PdTe2 in P-3m1, +2% uniaxial strain along [11-20]
functional: DFT-r2SCAN
mean lateral strain ε_lat: -0.710 %

HgMoO4 in No. 15, uniaxially strained by +2.4% along [100]
functional: DFT-r2SCAN
mean lateral strain ε_lat: -1.433 %

Al3InN4 in No. 156, uniaxially strained by +1% along [0001]
functional: DFT-r2SCAN
mean lateral strain ε_lat: -0.217 %

CaCd2Zn2Te5 in R3m, -0.75% uniaxial strain along [0001]
functional: DFT-HSE06
mean lateral strain ε_lat: 0.228 %